| formula | space group | case | functional | remark | result |
|---|---|---|---|---|---|
| Ti$_{9}$Ta$_{2}$Pd$_{16}$ | Fmm2 | dopants far apart | DFT-r2SCAN | - | density of states within about 0.4 eV of the Fermi level 0.751 states/eV per atom; interaction energy of the pair (negative for attraction) 0.138 eV |
| PtCs₂Cl₂Br₂ | Pmm2 | - | r²SCAN+D3(BJ) | - | static dielectric constant 4.6 |
| ordered NbSnS$_{3.5}$Se$_{0.5}$ | P3m1 | point defect S$_{\mathrm{Sn}}^{×}$ (site 2 of 2), cell size N$_{atoms}$ = 36 | DFT-r2SCAN | - | density of states within about 0.4 eV of the Fermi level 0.329 states/eV per atom |
| Sc$_{5}$PdNi$_{4}$ | P4/mmm | point defect Pd$_{\mathrm{Sc}}^{×}$ (site 1 of 3), cell size N$_{atoms}$ = 40 | DFT-r2SCAN | - | density of states within about 0.4 eV of the Fermi level 0.637 states/eV per atom |
| YAgS$_{2}$(11$\bar{2}$0) slab | P3m1 | 4.0 Å thick film | DFT-PBEsol | - | ionization energy 5.53 eV |
| Hf4NbC5 | I4/m | (100) surface, 3.6 Å film | DFT-HSE06 | doubtful: it includes the strain energy of another functional's geometry | surface energy 2.83 J/m² |
| YMo$_{3}$WCu$_{3}$O$_{12}$ | R$\bar{3}$ | - | MACE-MPA-0 (machine-learned potential) | - | bulk modulus 207 GPa |
| Li$_{2}$TlAsI$_{6}$ | - | (11$\bar{2}$0)-oriented film, ≈11-Å-thick layer with the outermost I substituted by Cl, indices in the ordered crystal's lattice basis | DFT-PBEsol | doubtful: a label or description may not fit the structure that was computed | electron affinity 4.36 eV |
| Ra2ScSbO6 | Fm-3m | - | revTPSS | - | volume 14.5 Å³ per atom |
| plumbous oxide | Pnma | 2D sheet, 2L | vdW-DF | - | electron affinity 2.34 eV |
| NbMoPt14 | P4/mmm | neutral Pt vacancy (site 1 of 5), 32-atom cell, from the pure elements | PET-MAD-S 1.6 (machine-learned potential) | - | formation energy 1.05 eV |
| Ag$_{4}$Au$_{5}$Cu | P2/m | - | DFT-r2SCAN | - | formation energy -0.06 eV per atom |